At the RPBE ΔSCF on r2SCAN+rVV10 geometries level, a surface Ir atom (bonded to 9 Ir, and to In of the adsorbate; level with the adsorbate-free surface's top heavy atom) beside intact adsorbed InCl3 on adsorbate-free Ir (111) facet (coverage 0.98 per nm²) (remark: its lab check passed, but had no case like this; at best metastable, as a reacted form is lower) shows an Ir 4f7/2 binding energy (referenced to the Fermi level, calibrated to one measured line) of 60.45 eV and an Ir 4f7/2 binding energy shift relative to the substrate peak of -0.36 eV.